Computed values

Calculations on a substitutional Sc dopant (ScSi) in Si (energetically preferred configuration in each charge state) with HSE06 yield a hydrostatic strain-induced shift in formation energy for charge state q = 0 at ΔV/V = -1.5% of 111 meV, a hydrostatic strain-induced shift in formation energy for charge state q = 0 at ΔV/V = +1.5% of -120 meV, a ΔE_f at -2% biaxial strain in the (001) plane, lowest-energy defect orientation, q = 0 of 114 meV, a ΔE_f at +2% biaxial strain in the (001) plane, lowest-energy defect orientation, q = 0 of -248 meV, a formation enthalpy change of the defect in charge state 0 with uniaxial loading along [110] to -1% strain, preferred orientation of 27 meV and a formation enthalpy change of the defect in charge state 0 with uniaxial loading along [110] to +1% strain, preferred orientation of -57 meV.